DFT results

1. tetragonal LiBF₄ [I4̄]: r2SCAN0 E_form -3.27 eV atom⁻¹; vs measured: LiBF4 (orthorhombic): formation enthalpy = -1876 kJ/mol (298.15 K)
2. triclinic FeCrCl₄ [P1̄]: r2SCAN+U E_form -1.27 eV atom⁻¹
3. KPO2F2 [Pnma]: r2SCAN+rVV10 E_form -2.74 eV atom⁻¹
4. monoclinic MnVO₃(SO₄) [P2₁]: r2SCAN+rVV10 E_form -1.97 eV atom⁻¹
5. hexagonal GdCl₃ [P6₃/m]: DFT (PBE) E_form -2.30 eV atom⁻¹; vs measured: formation enthalpy = -240.09 kcal/mol (298 K, solution calorimetry)
6. orthorhombic VCoNi [Imm2], no spin: r2SCAN meta-GGA E_form -0.04 eV atom⁻¹
7. monoclinic ThAsTe [P2₁/c]: DFT (PBE) E_form -1.17 eV atom⁻¹
8. braggite PdPt₃S₄: r2SCAN+rVV10 E_form -0.49 eV atom⁻¹
9. tetragonal Li₂PdBr₄ [I4/m]: r2SCAN meta-GGA E_form -1.14 eV atom⁻¹
10. Na2PbP4O12 [P4/nbm]: r2SCAN meta-GGA E_form -2.31 eV atom⁻¹
11. monoclinic ordered Rb₀.₇₅Li₀.₂₅BeAs [P2₁/m]: r2SCAN+rVV10 E_form -0.50 eV atom⁻¹